Simulation summary

formula, symmetry, method, V/N [Å3/atom]
Al2 Rh1 Ru1, P4/mmm, MACE-MPA-0 (machine-learned potential), 13.6
Cr1 Mn1 Te2, R3m, BLYP, 33.6